Formula; Method; Remark; Result
Pm-3m BaMoO3(100) on Fm-3m TiC(100); r2SCAN+rVV10; -; "work of separation 2.20 J/m²; shortest distance across 2.01 Å; contact potential -1.20 eV"
tetragonal V3B2(100)/rhombohedral La4Ti3O12(01-12) interface; r2SCAN+rVV10; this method failed a lab check: work of separation; work of separation 2.33 J/m²
cubic PtIn2(111)/hexagonal Ru7B3(10-10) interface; r2SCAN+rVV10; -; "work of separation 2.99 J/m²; shortest distance across 2.71 Å; contact potential -0.603 eV"
orthorhombic InBr(110)/monoclinic BiO2(11-1) interface; r2SCAN+rVV10; -; "work of separation 1.55 J/m²; shortest distance across 2.09 Å; interface dipole -0.0868 eV"